With MEAM (force field), we obtain for Cu9Ni (Cm) a lowest Γ-point phonon frequency excluding acoustic modes (imaginary reported as negative) of 96.71 1/cm.